First-principles data

formula	symmetry	functional	result
Mn(H2SO4)2(HSO4)2	No. 14	r2SCAN+U+rVV10	site moments (Mn) 4.26 μB
Y6Rh2O	No. 14	r²SCAN	site moments (Rh) 0.04 μB
LaY9Si8	No. 4	r²SCAN	site moments (La) 0.14 μB
Tl2VHCl6	P21/c	r2SCAN+U+rVV10	site moments (V) 1.76 μB
FeP2O7	No. 11	r2SCAN+U	site moments (Fe) 4.09 μB
L21 Co2CrSi	-	r²SCAN	site moments (Co) 1.04 μB; site moments (Cr) 2.05 μB; site moments (Si) -0.06 μB
Co6NiRh	No. 38	r²SCAN	site moments (Ni) 0.83 μB; site moments (Rh) 0.88 μB
Y3NbFe8	No. 160	r²SCAN	site moments (Nb) -1.45 μB
Ce2PuN2Te2	No. 12	r²SCAN	site moments (Ce) 0.75 μB; site moments (Pu) 3.87 μB; site moments (N) -0.13 μB; site moments (Te) -0.06 μB
Sc2NiAl3	No. 194	r²SCAN	site moments (Sc) 0.26 μB; site moments (Ni) 0.11 μB
ScTiGe	No. 189	r²SCAN	site moments (Sc) 0.06 μB
Tl2PaI2Br4	No. 12	r2SCAN+rVV10	site moments (Pa) 0.97 μB